DFT results

When Se substituting for Te (3-fold site) in Cr4VTe8 (P-3m1) (1 in 16) is calculated with DFT-LDA, the average DOS within approximately ±0.4 eV of the Fermi level is 0.646 states/eV per atom, the spin polarization near the Fermi level is 68.78 %, the net spin magnetisation per cell is 26.25 Bohr magnetons and the highest spin magnetic moment among all atomic sites is 3.008 Bohr magnetons. When monoclinic Cd5ZnS5Se (Cm) is calculated with hybrid DFT (HSE06), the calculated largest eigenvalue gap in the neighborhood of the Fermi level is 2.089 eV and the calculated energy gap between occupied and unoccupied states is 2.089 eV.